DFT results

tetragonal Cs₄FH₃ [I4/mmm, No. 139] by r2SCAN => theoretical density 3.747 g/cm3, mean NN distance 3.072 Å, lattice parameter a 6.255 Å, unit-cell edge length c 12.54 Å, avg. NN distance at the Cs site (6 neighbors) 3.132 Å
tetragonal Ca₄O₁₀Zr₃ [I4/mmm, No. 139] by HSE06 => theoretical density 4.146 g/cm3, mean NN distance 2.156 Å, lattice parameter a 4.102 Å, unit-cell edge length c 28.29 Å, average distance from the Ca site to its first coordination shell 2.825 Å
tetragonal GaLaPtZn₂ [I4mm, No. 107] by PBEsol => theoretical density 9.302 g/cm3, mean NN distance 2.645 Å, lattice parameter a 4.228 Å, unit-cell edge length c 10.68 Å, avg. NN distance at the Zn site (8 neighbors) 2.773 Å
trigonal CdF₆ScTl [P312, No. 149] by HSE06 => theoretical density 4.567 g/cm3, mean NN distance 2.146 Å, lattice parameter a 5.829 Å, avg. NN distance at the Tl site (6 neighbors) 2.879 Å
TaNb2VC4 [P3m1] by r2SCAN => theoretical density 7.850 g/cm3, mean NN distance 2.094 Å, lattice parameter a 3.626 Å, unit-cell edge length c 8.655 Å, avg. NN distance at the V site (4 neighbors) 2.096 Å
monoclinic Al₃AsP₂ [C2/m, No. 12] by PBEsol => theoretical density 2.757 g/cm3, mean NN distance 2.346 Å, lattice parameter a 13.44 Å, unit cell dimension b 3.905 Å, unit-cell edge length c 11.19 Å, ∠(a, c) of the conventional cell 116.6 °
orthorhombic Ca₂Se₄TeZn₃ [Imm2, No. 44] by r2SCAN => theoretical density 4.206 g/cm3, mean NN distance 2.603 Å, lattice parameter a 4.221 Å, unit cell dimension b 4.274 Å, unit-cell edge length c 31.51 Å, avg. NN distance at the Ca site (4 neighbors) 2.854 Å
tetragonal CuRbSe [I4/mmm, No. 139] by r2SCAN => theoretical density 3.449 g/cm3, mean NN distance 2.645 Å, lattice parameter a 11.31 Å, unit-cell edge length c 6.861 Å, avg. NN distance at the Se site (2 neighbors) 2.257 Å
trigonal PtSe₆TiZr [P312, No. 149] by r2SCAN+rVV10 => theoretical density 6.303 g/cm3, mean NN distance 2.562 Å, lattice parameter a 6.256 Å, unit-cell edge length c 6.280 Å, avg. NN distance at the Zr site (6 neighbors) 2.678 Å
triclinic Cd₄MgSe₃Te₂ [P1, No. 1] by PBEsol => theoretical density 5.330 g/cm3, mean NN distance 2.647 Å, lattice parameter a 6.224 Å, unit cell dimension b 7.616 Å, unit-cell edge length c 7.620 Å, avg. NN distance at the Cd site (4 neighbors) 2.702 Å
rhombohedral Cu₂Zn₃ [R3̄m, No. 166] by r2SCAN => theoretical density 8.444 g/cm3, mean NN distance 2.510 Å, lattice parameter a 4.157 Å, unit-cell edge length c 12.74 Å, avg. NN distance at the Cu site (14 neighbors) 2.716 Å
rhombohedral As₃ScSe₂Te₄ [R3m, No. 160] by r2SCAN+rVV10 => theoretical density 5.850 g/cm3, mean NN distance 2.798 Å, lattice parameter a 3.973 Å, unit-cell edge length c 58.43 Å, avg. NN distance at the As site (6 neighbors) 2.832 Å